When a free-standing (10-11) nanofilm (thickness 0.63 nm) of rhenium (P6_3/mmc, hexagonal) (6 atomic layers, both surfaces Re-terminated and cleaved 0.35 Å above the next layer, T = 300 K, transport along [1-210]) is calculated with r2SCAN (remark: not checked against measurements), the ballistic conductance normalised to width is 11.5 G₀/nm, the ballistic Landauer conductance per cross-sectional area G/A is 1.42 ×10¹⁵ S/m², the specific ballistic conductance (G/A) divided by its bulk value is 1.27 and the conductivity relative to bulk at the same constant relaxation time is 1.04. When a free-standing (001) nanofilm (thickness 0.4 nm) of diplatinum silicide (I4/mmm, tetragonal) (3 atomic layers thick, Si-terminated top and bottom, current in the [110] direction at 300 K) is calculated with RPBE on rescaled r2SCAN geometries (remark: not checked against measurements), the ballistic conductance normalised to width is 1.52 G₀/nm, the ballistic Landauer conductance per cross-sectional area G/A is 0.293 ×10¹⁵ S/m², the specific ballistic conductance (G/A) divided by its bulk value is 0.549 and the conductivity relative to bulk at the same constant relaxation time is 0.479.